Computed values

compound & symmetry & system & functional & remark & result & experiment \\
\hline
SrO & P-3m1 & - & revTPSS & - & volumetric mass density 5.00 g/cm^3 & SrO (rock salt, Fm-3m): density = 4.99 g/cm³ (300 K, X-ray density) \\
Sr5In3 & I4/mcm & (001) face & r2SCAN meta-GGA & on the In side of (001), N next to Sr, H to In and Sr & r2SCAN NH3(g) dissociative chemisorption barrier 0.06 eV; dissociation barrier of adsorbed NH3 (r2SCAN) 0.78 eV; transition-state energy ETS for dissociative adsorption of NH3 (r²SCAN) 0.06 eV; NH3 dissociated-state energy with the fragments next to each other (r2SCAN meta-GGA) -1.05 eV & - \\
NaLiBe3O4 & I41/a & - & r2SCAN meta-GGA & - & G-modulus 95 GPa; elastic modulus 234 GPa & - \\
CuP15 & P21/c & - & r2SCAN meta-GGA & - & total magnetic moment per atom 0.00 μB/atom & - \\
Ir3PtP2 & I41md & - & DFT (PBEsol) & - & total magnetic moment per atom 0.00 μB/atom & - \\
HfGeSe4 & P21/c & (011) face, slab: large & the study of adsorption in HSE06 (starting from r2SCAN+rVV10's structures) & - & energy of adsorption of CO from the Heyd–Scuseria–Ernzerhof (HSE06) functional -0.60 eV & - \\
Cu3Sc5In2S10 & P3m1 & - & r2SCAN+rVV10 & - & volumetric mass density 4.08 g/cm^3; E_coh 4.99 eV/atom & - \\
CsAg2PaTe2S2 & C2/m & - & r2SCAN meta-GGA & - & volumetric mass density 5.93 g/cm^3; decomposition energy (negative if stable) 9 meV per atom; E_coh 3.96 eV/atom & - \\
Y5AlSi6O21 & C2 & - & PBE0 & - & volumetric mass density 4.00 g/cm^3; decomposition energy (negative if stable) 25 meV per atom & - \\
LiAgBeSiS4 & I-4 & - & PBE0 & - & ΔEf -0.93 eV/atom & - \\
PdSiO3 & R-3 & - & HSE06 hybrid DFT & - & calculated band gap 3.12 eV & - \\
CaFe2O4-type BaGd2O4 & - & hydrogen at an interstitial site (H_i) & r2SCAN meta-GGA & - & relaxation volume of one H interstitial 4.9 Å^3; net spin moment change of the simulation cell after inserting one hydrogen atom 0.05 μB & - \\
Cu2NiSn & F-43m & (110) face & RPBE & - & E_ads(H) from RPBE -0.24 eV & - \\
AgZnInTe3 & Cm & - & HSE06 hybrid DFT & - & calculated lowest direct bandgap 1.02 eV; calculated band gap in the presence of spin-orbit coupling 0.86 eV & - \\
Sc8B8N3Cl & R3m & - & r2SCAN meta-GGA & - & volumetric mass density 3.87 g/cm^3; decomposition energy (negative if stable) 43 meV per atom; E_coh 6.20 eV/atom; density of states at the Fermi level 0.30 per eV per atom & - \\
Ca4SnTe5 & P21/m & - & HSE06 hybrid DFT & - & calculated band gap 1.17 eV & - \\